Computed values

| crystal | symmetry | functional | V/N [A^3/atom] |
|---|---|---|---|
| SiGe | Imm2 | SevenNet-0 (machine-learned potential) | 21.8 |